Q: What does r2SCAN shifted to the HSE06 gap give for LiHfNiGa in #216?
A: The static refractive index n(0) is 4.39, the clamped-ion dielectric permittivity ε(∞) is 19.2, the index of refraction at 589 nm is 4.87, the direct absorption edge (α = 1 μm⁻¹) is 1.68 eV, the computed blueshift of the absorption onset from the bandgap is 0.59 eV and the direct absorption edge (α = 10 μm⁻¹) is 1.70 eV.

Task: estimate the r2SCAN+rVV10 shifted to the HSE06 gap result for Ca3Bi2 in #164.
Answer: static refractive index n(0) 3.13, clamped-ion dielectric permittivity ε(∞) 9.82, index of refraction at 589 nm 4.59, Δn (long-wavelength limit) 0.134, birefringence Δn at 589 nm 0.157 and direct absorption edge (α = 1 μm⁻¹) 1.47 eV

Task: estimate the r2SCAN shifted to the HSE06 gap result for Ho2Te4O11 in C2/c.
Answer: static refractive index n(0) 2.09, clamped-ion dielectric permittivity ε(∞) 4.35, index of refraction at 589 nm 2.14, Δn (long-wavelength limit) 0.235, birefringence Δn at 589 nm 0.262 and νd 27

Task: estimate the r2SCAN shifted to the HSE06 gap + SOC result for Cs4Li2BiSb in P-6m2.
Answer: static refractive index n(0) 2.74, clamped-ion dielectric permittivity ε(∞) 7.49, index of refraction at 589 nm 2.81, Δn (long-wavelength limit) 0.124, birefringence Δn at 589 nm 0.311 and direct absorption edge (α = 1 μm⁻¹) 1.07 eV